DFT results

Q: What does LAK on r²SCAN geometries give for a Ga atom (bonded to 4 O; 3.56 Å from the defect) at an O vacancy (charge +2; the missing O was bonded to 1 In and 3 Zn; nearest metals In at 2.2 Å, Zn at 2.3 Å, Zn at 2.4 Å, Zn at 2.5 Å and Ga at 3.6 Å) in amorphous InGaZnO4 with a low mass density of 5.24 g cm⁻³ (remark: such values missed their lab check; a learned potential made the glass; includes a lasting rearrangement of the glass)?
A: The C_Q(⁷¹Ga) is 17.0 MHz.

Task: estimate the PBEsol result for C solute at an interstitial site of the Σ27 (1 -4 1)/(-11 -4 5) asymmetric boundary in fcc Rh, 35.4° (site ranked 2 of 129 from the most stable by a learned potential, 1.09 solute atoms per nm²) (remark: not checked against measurements).
Answer: segregation energy relative to the most stable bulk Rh site (negative = bound) -0.95 eV

Task: estimate the r²SCAN (VASP) result for interstitial He at the intrinsic stacking fault on (111) in AlP (F-43m) (charge 0).
Answer: helium Bader net charge at the most energetically favourable site within the fault -0.1 e, minimum He–Al separation for the most stable site within the fault 2.499 angstrom, helium Bader net charge away from the fault (bulk-like site) -0.1 e, minimum He–Al distance far from the fault plane 2.414 angstrom and relaxation volume Ω_rel in the bulk-like region distant from the fault 3.6 Å^3

Q: What does PBEsol ΔSCF on r²SCAN+rVV10 geometries give for a Hf atom (bonded to 4 I, and to O of the surface) of intact adsorbed HfI4 on dried amorphous SiO2 surface with strained, exposed Si and a free OH density of 1.4 nm⁻² (coverage 0.69 per nm²) (remark: its lab check passed, but had no case like this; one small patch, and a learned potential made the glass; the surface is metastable, as it has a lower form; its calibration, in a metal, may not carry over; at best metastable, as a reacted form is lower; less sure for a transition metal in a compound)?
A: The Hf 4f7/2 core-level binding energy (CLBE, from the surface's pre-adsorption vacuum level, aligned to one measured peak) is 22.40 eV.